{"formula": "rutile SnO2", "sg": "P4_2/mnm, no. 136", "case": "Zn–vacancy complex (Zn_Sn–V_O), charge +1, spin 1/2, about Cs symmetry, nucleus: Sn with 5 O at 1.95 to 2.04 Å, 3.93 Å from the atom with the most spin", "xc": "r2SCAN on HSE06 geometries", "remark": "the isotropic part lacks core polarization", "isotropic ¹¹⁹Sn hyperfine coupling constant A_iso [MHz]": 14.1, "anisotropic ¹¹⁹Sn hyperfine coupling constant b (A∥ = a + 2b) [MHz]": -0.25}